Computed values

crystal	symmetry	system	theory	remark	result
Ta-site Rh in amorphous Ni50Ta50	-	site average	r2SCAN	not checked against measurements; a learned potential made the glass; only 2 sites gave a value	substitutional defect formation energy (bulk Rh and bulk Ta reservoirs) -0.91 eV
wurtzite Al0.67Sc0.33N with Ga on 16.7% of the cation sites	-	(0001) film at -2% biaxial strain, one quasi-random Al24Sc16Ga8N48 cell	PBEsol	not checked against measurements	unit-cell parameter a 3.208 angstrom; lattice parameter c 5.161 angstrom
layered hexagonal (held flat) AlN with Y on 8.33% of the cation sites	-	stress-free, one quasi-random Al44Y4N48 cell	r2SCAN+rVV10	-	effective number of nearest neighbors of Al 4.5; mean bond distance of Al to its bonded neighbours 1.954 angstrom; effective number of nearest neighbors of Y 4.9; mean bond distance of Y to its bonded neighbours 2.203 angstrom; effective number of nearest neighbors of N 4.4; mean bond distance of N to its bonded neighbours 1.964 angstrom
amorphous InGaZnO4 of low density (5.53 g/cm³)	-	O atom (neighbours In at 2.08 Å (which has 5 O), In at 2.12 Å (5 O), In at 2.33 Å (6 O), In at 2.34 Å (6 O)), defect-free, quenched sample 1, 1 eV broadening, energy scale calibrated to ZnO's measured peak	LAK with a full core hole on r2SCAN geometries	such values missed their lab check; a learned potential made the glass	O K-edge absorption onset at a cross section of 0.25 Mb 531.36 eV; O K-edge absorption centroid position in the 528–548 eV window 538.41 eV; O K-edge XAS peak position (1st of 2 peaks) 532.9 eV; energy of the 2nd of 2 maxima in the oxygen K-edge X-ray absorption spectrum 538.0 eV
orthorhombic (Pca2_1) HfO2(001) ferroelectric capacitor with W(110) electrodes at zero bias	-	monodomain film of 8 cation layers, body-centered cubic tungsten strained to match it, abrupt interfaces, cubic fluorite as the nonpolar reference	r2SCAN+rVV10	the same calculation in HSE06 missed its lab check	electron barrier Φe at the interface with negative bound polarization charge 1.95 eV; electron Schottky barrier height with polarization pointing toward the interface 2.24 eV; hole Schottky barrier height with polarization pointing away from the interface 3.04 eV; depth of the valence-band maximum below the electrode Fermi level (P toward the interface) 2.75 eV
isolated AlN(0001) slab of 6 cation planes built from the P6_3mc wurtzite phase	-	2 each of Cl⁻ and H⁺ adsorbed on the positive and negative surfaces, respectively, per 2×2 cell of 33 Å²	PBEsol on r2SCAN+rVV10 geometries	not checked against measurements; includes the effect of the field from its faces' net charge	surface excess energy per unit area relative to the parent crystal and gaseous HCl at 0 K, averaged over both sides 0.897 J/m^2; E − E(bulk P63mc wurtzite + free HCl) at 0 K 155.5 meV per cation; total-energy change per pair of compensating surface charges, relative to the bare film, with HCl consumed (negative if favored) -5.646 eV
β-trisilicon tetranitride	-	vacant Si site complexed with P incorporated on the Si sublattice (Va_Si–P_Si), charge -3, Cs symmetry, local vibrational mode: the highest of 3 found about its light atoms, mainly a stretch of N-P	r2SCAN	further local modes may be missing	Δω_harm (¹⁴N → ¹⁵N at an N site 1.50 Å from the defect P) -38.1 1/cm
pyrite-type platinum diphosphide	Pa-3, No. 205	-	rev-vdW-DF2	not checked against measurements	heat of formation at 298 K from solid platinum and black phosphorus, with harmonic phonons -0.712 eV atom⁻¹
amorphous indium-zinc oxide (1:1 In:Zn)	-	metal atom (of those within 4 Å) whose 1s level changes most at an O vacancy (charge +2)	r2SCAN ΔSCF	not checked against measurements; a learned potential made the glass; without the cell's charged background, about 0.2 eV higher per unit of positive charge; some sites aren't minima in HSE06; some sites include a lasting rearrangement of the glass	mean In 3d core-level binding-energy shift over 7 In sites (relative to the In mean in the defect-free film) 0.11 eV; min. ΔBE(In 3d) (7 In sites, vs. mean In BE of the defect-free film) -0.28 eV; Eb(In 3d, highest of 7 In sites) − Eb(In 3d, defect-free film mean) 0.37 eV
gas-phase reaction Mo(OiPr)5 → Mo(OH)(OiPr)4 + propene	-	-	ωB97M(2)//PBE0-D3(BJ)	not checked against measurements	molar enthalpy of reaction, Δ_rH_m, at 298 K 73.1 kJ mol⁻¹
reactant adduct in the vapor-phase ligand-exchange step MoO2Cl2 + Al(C2H5)3 → MoO2(C2H5)Cl + Al(C2H5)2Cl	-	multiplicity = 1	PBE0-D3(BJ)//ωB97X-D3(BJ)	not checked against measurements	enthalpy at 298 K with respect to the infinitely separated reactants -54.4 kJ mol⁻¹
amorphous In-Ga-Zn-O (In:Ga:Zn = 1:1:2)	-	Ga atom (bonded to 4 O at 1.82 to 1.88 Å), quenched structure 3, no defects	HSE06 on r2SCAN geometries	such values missed their lab check; a learned potential made the glass	NQCC C_Q for Ga-71 -9.2 MHz
the reaction Sc(acac)3(g) + 6 AlH3(N(CH3)3)(g) → Al3Sc(s) + 3 AlH2(acac)(g) + 6 N(CH3)3(g) + 6 H2(g)	-	acac: acetylacetonate	r2SCAN+rVV10//rev-vdW-DF2	this method missed its lab check, putting depositions too far uphill	reaction energy (electronic) 1.13 eV; Gibbs free energy of reaction at 200 °C and 1 bar partial pressure of each gas -4.14 eV; Gibbs free energy of reaction at 300 °C and 1 bar partial pressure of each gas -5.15 eV; Gibbs free energy of reaction at 400 °C and 1 bar partial pressure of each gas -6.16 eV
the aqueous cleavage of the Si-Br bond of Si(SiH3)3-Br (a cluster model of silicon after a halogen's etch) by HF2⁻	-	3 further explicit waters, etchant at 1 mol/L, associative path	ωB97M-V/SMD//B3LYP-D4	this method missed its lab check; no saddle was found, so a constrained structure stands in for it	ΔG_TS1 relative to the sum of the isolated reactants (Si–F bond making, T = 25 °C) 28.7 kJ mol⁻¹; Gibbs free energy change ΔG on going from the separated reactants to the second TS (Si–Br scission) at 25 °C 25.3 kJ mol⁻¹
wurtzite GaN with Sc on 33.3% of the cation sites	-	(0001) film at +3% biaxial strain, one quasi-random Ga32Sc16N48 cell	r2SCAN	the same calculation in r2SCAN+rVV10 missed its lab check	ε∞,⊥ 5.91; high-frequency relative permittivity ε∞ along c 6.05
diamond cubic Si	Fd-3m	Zn on Si's site, charge 0, spin 1, about C3v symmetry, nucleus: Zn with 4 Si at 2.34 to 2.45 Å, part of the defect and with the most spin	HSE06	the ground state is unsure; sensitive to the k-mesh; the isotropic part lacks core polarization	⁶⁷Zn Fermi contact parameter a -19.0 MHz; axial hyperfine parameter b(⁶⁷Zn) (where A∥ = a + 2b) -5.19 MHz
4H-SiC	P63mc	Y on C's site, 4H polytype, quasi-cubic (k) C site, charge +2, 1 unpaired electron, Y relaxed off the site, no free-carrier scattering, 1e20 defects/cm³, 300 K, relaxation-time approximation	HSE06 (partly with r2SCAN force constants) + T-matrix and Boltzmann transport	the same calculation in r2SCAN missed its lab check on dopants that give free carriers; the defect's scattering is probably a little low; leaves out scattering by the defect's spin or reorientation; from a small supercell, whose images affect the defect strongly	frequency up to which the spectral thermal conductivity integrates to 50% of κ_lat 2.1 THz; phonon mean free path at 50% cumulative thermal conductivity 2200 nm
AlEt3 adsorbed on Ir(111), with a quarter layer of O in fcc hollows (2×2)	-	coverage 0.98 per nm², intact	r2SCAN+rVV10	at best metastable, as a reacted form is lower in r2SCAN+rVV10	net Bader charge of the adsorbate 0.48 e; ΔWF on adsorption -0.82 eV
cleavage of the MoOFCl–O bond in gas-phase MoO2FCl	-	-	ωB97M-V//ωB97X-D3(BJ)	not checked against measurements; unsure, as CCSD(T) disagrees	BDE at 0 K 5.88 eV
hydrogen interstitial defect in a-In-Zn-O, In/Zn = 5/1	-	EF − E_CBM = 0, Δμ = 0 with respect to ½H2	HSE06 (relaxed in HSE06)	a learned potential made the glass; the activation energy is too high, to judge by measurements	SD over samples of E_f,min + Em,LR, q = +1 0.10 eV
Ne + Cu system (two neutral atoms in free space)	-	lowest-lying state found, central collision (b = 0), energy in the centre-of-mass frame	scalar-relativistic CCSD(T)	not checked against measurements	r_min at 1000 eV 0.4125 angstrom; r_min at 3000 eV 0.270 angstrom
the reaction CH2NH2* → CH2* + NH2* on Si-terminated CoSi2(111)	-	-	harmonic transition-state theory on rev-vdW-DF2	this method missed its lab check on barriers	log10 of the rate constant of the forward reaction in s⁻¹ at 200 °C 7.6; log10 of the rate constant of the forward reaction in s⁻¹ at 300 °C 8.7; log10 of the rate constant of the forward reaction in s⁻¹ at 400 °C 9.5; log₁₀(k_−1/s⁻¹), reverse step, per site with θ = 1 for each reacting adsorbate, T = 300 °C 0.3
free-standing α-Al2O3(10-10) slab (corundum, R-3c) with 12 cation layers	-	Miller indices referred to a 4.8 × 4.8 × 13.0 Å cell, 6 HF adsorbed per 62 Å² surface cell on each side	r2SCAN+rVV10	not checked against measurements	layer-averaged cation Bader charge (cation layer 1 from the surface, mean of top and bottom) 2.53 e; layer-averaged cation Bader charge (cation layer 2 from the surface, mean of top and bottom) 2.52 e; layer-averaged cation Bader charge (cation layer 3 from the surface, mean of top and bottom) 2.52 e; layer-averaged cation Bader charge (cation layer 4 from the surface, mean of top and bottom) 2.52 e; layer-averaged cation Bader charge (cation layer 5 from the surface, mean of top and bottom) 2.52 e; layer-averaged cation Bader charge (cation layer 6 from the surface, mean of top and bottom) 2.52 e
amorphous TiO2 surface with an OH density of 4.1 nm⁻²	-	reaction MoCl5 → MoCl4* + Cl* at a full inhibitor layer of ethanol (bound by EtOH + OH* → C2H5O* + H2O; 4.1 per nm²), less one molecule per cell,, surface cell area 1.46 nm², p = 10 Pa	transition-state theory on optB88-vdW//r2SCAN+rVV10	not checked against measurements; from a constrained structure, not a true saddle; one patch of a glass that a learned potential made; the constraint may raise the top; the product can fall back, so it assumes a further step that takes 1 s; with estimated vibrations	log10 of the net rate per site in s⁻¹ at 250 °C, for this reaction in the absence of competing ones 4.1; log10 of the net rate per site in s⁻¹ at 400 °C, for this reaction in the absence of competing ones 0.9; log10 of the net rate per site in s⁻¹ at 550 °C, for this reaction in the absence of competing ones -1.8